First-principles data

compound & case & theory & remark & thermodynamically stable charge state across the entire band gap of Si [e] \\
\hline
(001) silicon with a SiO$_2$ overlayer & Si dangling bond (backed by three Si, a model of the Pb1 centre) with added SH near the interface, located in Si, interface 2 at a distance of 0.7 Å & HSE06 hybrid DFT & one site in one model; shallow levels aren't counted; a lower structure may be missing & 0.00 \\
N dangling bond (back-bonded to two Si atoms) with added F near the Si$_3$N$_4$/Si(001) interface & 0.6 angstroms inside the Si$_3$N$_4$ (amorphous) from interface 2 & HSE06 hybrid DFT & one site in one model; shallow levels aren't counted; a lower structure may be missing & 0.00 \\
N on Si's site with added H near the interface of Al2O3 on Si(001) & 3.5 Å into the Si from interface 1, the upper (001) face of Si against Al2O3 & TASK & one site in one model; shallow levels aren't counted; the passivant doesn't stay bonded at the defect & 0.00 \\
a Si dangling bond (backed by two N and one O) with B in place of the Si near the interface of Si4O5N2 on Si(001) & 4.1 Å into the amorphous Si4O5N2 from interface 1 & HSE06 hybrid DFT & one site in one model; shallow levels aren't counted & 0.00 \\
silicon dangling bond with two Si neighbors and one O neighbor, near the interface of a Hf$_{0.5}$Zr$_{0.5}$O$_2$/SiO$_2$ bilayer on Si(001) & at a depth of 0.5 Å in Si, measured from interface 4 between its lower (001) face and SiO$_2$ & r2SCAN meta-GGA & one site in one model; shallow levels aren't counted & 0.00 \\
oxygen vacancy near the interface of silicon (001) with Si$_2$N$_2$O & d = 2.3 Å from interface 2 into a-Si$_2$N$_2$O, local coordination 2 × Si & TASK & one site in one model; shallow levels aren't counted & 0.00 \\
a Si dangling bond (backed by two Si and one O) with added F near the interface of HfO2/SiO2 on Si(001) (model 2) & 0.6 Å into the Si from interface 4, the lower (001) face of Si against SiO2 & r2SCAN meta-GGA & one site in one model; shallow levels aren't counted; a lower structure may be missing & 0.00 \\
a Si dangling bond (backed by three Si) near the interface of HfO2 on Si(001) & 0.7 Å into the Si from interface 2, the lower (001) face of Si against HfO2 & TASK & one site in one model; shallow levels aren't counted & -1 \\